DFT results

hafnium oxide (HfO2) (space group Pca21), C_O center, charge +1, spin 1/2, on the O site with 4 Hf at a mean 2.18 Å, about C1 symmetry, nucleus: O with 4 Hf at 2.14 to 2.22 Å, 2.78 Å from the atom with the most spin
functional: DD-PBE0 on HSE06 geometries
remark: the electron may be partly the host's own
¹⁷O A_iso: -7.88 MHz
electron–nuclear dipolar coupling constant T for ¹⁷O (A∥ = A_iso + 2T): -2.86 MHz
electric quadrupole interaction constant eQV_zz/h of O-17: -1.23 MHz
site spin magnetisation (Voronoi-cell integration): 0.018 electrons

alpha-quartz SiO2 (space group P3221), P on O's site, charge 0, spin 1/2, about C1 symmetry, nucleus: O with 2 Si at 1.61 Å, 3.13 Å from the atom with the most spin
functional: r²SCAN on HSE06 geometries
remark: in a test radical the isotropic part was over 25% off the all-electron value
¹⁷O A_iso: -5.01 MHz
electron–nuclear dipolar coupling constant T for ¹⁷O (A∥ = A_iso + 2T): -4.09 MHz